Simulation summary

Q: What does PBE0-D3(BJ)/SMD//B3LYP-D4 with no outer waters give for the aqueous-phase complex formation equilibrium [In(H<sub>2</sub>O)<sub>6</sub>]³⁺ + HS⁻ ⇄ [In(HS)(H<sub>2</sub>O)<sub>5</sub>]²⁺ + H<sub>2</sub>O (ligand, in any protonation state: sulfide) (remark: the same calculation in ωB97M-V/SMD missed its lab check; the method's mean absolute error on like measurements is 8.8 log units)?
A: The log10 of the binding constant at 25 °C is 22.8.

Q: What does LC-ωPBE-D3(BJ)/SMD//B3LYP-D4 with no outer waters give for [In(H<sub>2</sub>O)<sub>6</sub>]3+ + C<sub>6</sub>H<sub>12</sub>NO<sub>4</sub>- = [In(C<sub>6</sub>H<sub>12</sub>NO<sub>4</sub>)(H<sub>2</sub>O)<sub>3</sub>]2+ + 3 H<sub>2</sub>O (aqueous) (ligand, in any protonation state: bicinate) (remark: the same calculation in ωB97M-V/SMD missed its lab check; the method's mean absolute error on like measurements is 8.8 log units)?
A: The log10 of the binding constant at 25 °C is 23.3.

Q: What does r2SCAN-D4/SMD//B3LYP-D4 with no outer waters give for the aqueous equilibrium [Hf(H2O)8]⁴⁺ + Cl⁻ ⇌ [HfCl(H2O)7]³⁺ + H2O (remark: the same calculation in ωB97M-V/SMD missed its lab check; the method's mean absolute error on like measurements is 8.8 log units)?
A: The log10 of the binding constant at 25 °C is 8.8.

Q: What does LC-ωPBE-D3(BJ)/SMD//B3LYP-D4 with no outer waters give for the aqueous equilibrium [Bi(H2O)8]³⁺ + H3SiO4⁻ ⇌ [Bi(H3SiO4)(H2O)7]²⁺ + H2O (ligand, in any protonation state: silicate) (remark: the same calculation in ωB97M-V/SMD missed its lab check; the method's mean absolute error on like measurements is 8.8 log units)?
A: The log10 of the binding constant at 25 °C is 16.7.